formula & symmetry & case & theory & remark & result \\
\hline
Al2In2N3Sb & Pm & -1.5% (100) biaxial strain & PET-OMat-S (machine-learned potential) & without LO-TO splitting & highest Γ-point phonon frequency 701 cm^-1 \\
C4Si3Ti & Pmm2 & - & GFN1-xTB (tight binding) & doubtful & effective mass of electrons 4.05 m0 \\
layered lithium niobite & - & uniaxial strain ∥ [11-20]: +1% & DFT-LDA & - & calculated energy band gap 1.51 eV \\
BaGeMn & P4/nmm & - & WC & - & net spin moment 0.76 μB per atom \\